Computed values

crystal, system, functional, remark, result
clean Cu(100) surface, "recoil ejection of Cu from the surface, outermost Cu atom (8 Cu–Cu bonds to the surface) given a recoil energy of 5.133 eV along the outward normal, 1.01 nm² cell, 0 K, single trajectory", r2SCAN molecular dynamics, "may be off, as the trajectory didn't conserve energy well", gain in potential energy (at 14.52 fs) 0.52 eV; gain in potential energy (at 26.84 fs) 1.22 eV; gain in potential energy (at 43.21 fs) 2.08 eV; gain in potential energy (at 61.96 fs) 2.90 eV; gain in potential energy (at 80.26 fs) 3.49 eV; gain in potential energy (at 106.56 fs) 4.10 eV
aqueous cleavage of the Si-O bond of Si(OH)3-OAl(OH)3⁻ (a cluster model of a silicate of Al) by water, "model with 3 extra explicit waters, reacting associatively in pure water", ωB97M-V/SMD//B3LYP-D4, "this method missed its lab check; the metal has fewer neighbors than in many solids, so may react far more easily than its film; the metal may hold too few waters; forms with a further bridge, which can be much lower, were left out", gas-phase electronic part of the Gibbs energy barrier at 25 °C 140.9 kJ/mol; continuum solvation part of the Gibbs energy barrier at 25 °C -27.6 kJ/mol; zero-point part of the Gibbs energy barrier at 25 °C -6.8 kJ/mol; thermal enthalpy part of the Gibbs energy barrier at 25 °C -3.7 kJ/mol; entropic (-TΔS) part of the Gibbs energy barrier at 25 °C 7.0 kJ/mol
"CH3CH(a) → CH3(a) + CH(a), NiSi(111), Ni/Si termination", -, harmonic transition-state theory on RPBE//rev-vdW-DF2, -, "log10 of the forward rate constant in s⁻¹ (200 °C) -8.4; log10 of the forward rate constant in s⁻¹ (300 °C) -4.7; log10 of the forward rate constant in s⁻¹ (400 °C) -2.1; log10 of the backward rate constant in s⁻¹ (300 °C, per site at unit coverages) -9.8"
clean TiN(100) surface, "MoO2Br2 adsorbed on a full inhibitor layer of butanethiol (bound by BuSH → C4H9S* + ½ H2; 5.6 per nm²), less one molecule per cell,, 1.78 nm² of surface per supercell", r2SCAN+rVV10, it binds more strongly between the inhibitors; its electronic state is in doubt; the reference layer relaxed to a lower form, shortest distance from the molecule's Mo to an inhibitor's H 3.09 Å; height of the precursor's Mo above the undisturbed layer's top heavy atom 2.0 Å; net Bader charge of the adsorbed molecule -0.24 e
amorphous In-Ga-Sn-Zn oxide (In:Ga:Sn:Zn = 2:1:1:2), -, HSE06 hybrid DFT, a learned potential made the glass; not checked against measurements, share of the lowest empty state on In 21 %; share of the lowest empty state on Ga 5 %; share of the lowest empty state on Sn 9 %; share of the lowest empty state on Zn 13 %; share of the lowest empty state on O 51 %
reaction Rh(acac)(CO)2* → Rh(CO)2* + acac* on Rh(111) precovered with 5.1 H per nm², "1.57 nm² cell, acac: acetylacetonate", rev-vdW-DF2, DFT didn't follow the whole path, Rh-O distance in the transition state (breaking bond) 2.43 Å; magnitude of the transition state's imaginary frequency (rigid slab) 140 cm-1; net Bader charge on the adsorbate in the transition state -0.66 e; zero-point correction to the forward barrier -0.07 eV
amorphous InGaZnO4 with a low mass density of 5.24 g cm⁻³, "O atom (bonded to 2 In, 1 Ga and 1 Zn; 3.87 Å from the defect) at interstitial H (charge +1; as a hydroxyl; nearest metals Zn at 2.4 Å, In at 2.5 Å, In at 2.7 Å, In at 2.7 Å and Zn at 3.6 Å)", HSE06 on r2SCAN geometries, such values missed their lab check; a learned potential made the glass, quadrupole coupling C_Q of ¹⁷O 5.37 MHz
trimethyl(pyrrolidino)silane adsorbed on amorphous SiO2 with 4.1 OH per nm², "coverage 0.69 per nm², reacted: SiC7H18N (with H from the surface, unbound)", r2SCAN+rVV10, "this method missed its lab check; one small patch, and a learned potential made the glass; the surface is metastable, as it has a lower form; other products may be lower", reactive adsorption energy from the gas (negative if exothermic) -1.19 eV
gas-phase reaction CH3C(CH2)CH3 → CH3C(CH2)CH2 + H, -, RPBE//PBE0-D3(BJ), -, reaction enthalpy at 298 K 343.0 kJ/mol
CH3C(C)C(CH2)CH2(ads) → CH3C(C)C(CH)CH2(ads) + H(ads) on the Ru(10-15) surface, -, RPBE//rev-vdW-DF2, not checked against measurements, reaction energy (each species adsorbed separately) 0.33 eV
gaseous OEt, name: ethoxyl radical, B2GP-PLYP-D3(BJ)//ωB97X-D3(BJ), not checked against measurements; a structure keeps a stray imaginary mode, vertical ionization energy 10.41 eV; adiabatic ionization energy (the cation is rearranged) 6.29 eV; vertical electron affinity 1.46 eV
tetragonal rutile tin dioxide, "F–vacancy defect pair (FO–VSn), q = -3", r2SCAN meta-GGA, -, Bader charge of O (one atom 2.2 Å from the defect's centre) -1.23 e; Bader charge of O (mean over 2 atoms 2.4 Å from the defect's centre) -1.18 e; Bader charge of Sn (one atom 2.4 Å from the defect's centre) 2.58 e; Bader charge of O (one atom 2.7 Å from the defect's centre) -1.24 e; Bader charge of Sn (one atom 2.8 Å from the defect's centre) 2.59 e; Bader charge of O (mean over 2 atoms 3.1 Å from the defect's centre) -1.29 e
C2H6* dissociation to C2H5* and H* on the Mo/N termination of β-Mo2N(001), -, rev-vdW-DF2, not checked against measurements, reaction energy (each species adsorbed separately) -0.10 eV
gas-phase abstraction Rh(MeCp)(chd) + H → Rh(cyclo[C(CH2)CHCHCHCH])(chd) + H2, "chd: 1,3-cyclohexadiene", ωB97X-D3(BJ), -, Hirshfeld charge on the Rh in the first product 0.33 e; H-H distance (new bond in the second product) 0.76 Å; H-H Mayer bond order (new bond in the second product) 1.00
isolated slab of 10 cation layers cleaved from bulk rutile TiO2 (P42/mnm) along the (001) plane, "2×2 cell, with 2 × (O replaced by 2 F) on each face per 84 Å² cell", one-shot HSE06 on r2SCAN+rVV10 orbitals and geometries, not checked against measurements; these methods wrongly put other TiO2 phases below rutile, energy relative to the bulk rutile (P42/mnm) phase and free HF and H2O at 0 K 124.5 meV per cation
bcc W Σ3(111)[1-10] STGB (interstitial P at the boundary), "P at one atom per 0.17 nm² of GB, loading along the GB normal at 0 K, no Poisson relaxation, 30-site bicrystal cell, narrowest dimension 4.5 Å, GB separation 14 Å, strain from clean bicrystal length L_0, σ > 0 in tension", DFT (PBEsol), -, normal stress (at 14.25% strain) 26.2 GPa; normal stress (at 15% strain) 20.6 GPa